Simulation summary

* low-density a-InGaZnO₄ (ρ = 5.53 g/cm³), Ga atom (bonded to 5 O; 3.62 Å from the defect) at an O vacancy (charge +2; the missing O was bonded to 1 In and 2 Ga; nearest metals In at 2.3 Å, Ga at 2.5 Å, Zn at 2.9 Å, Ga at 3.1 Å and Ga at 3.5 Å): LAK on r²SCAN geometries (remark: such values missed their lab check; a learned potential made the glass) quadrupole coupling C_Q of ⁷¹Ga -18.3 MHz